Computed values

Task: estimate the RPBE at r2SCAN's lattice result for C_{O}-W_{In} in bixbyite In₂O₃ (defect charge +1, C1 point symmetry).
Answer: length of the defect's C-W bond 1.837 Å

Q: What does HSE06 at r2SCAN's lattice give for C_{O}-W_{Hf} in m-HfO₂ (C1-symmetric defect at the 3-fold O site, q = 0)?
A: The length of the defect's C-W bond is 1.759 Å.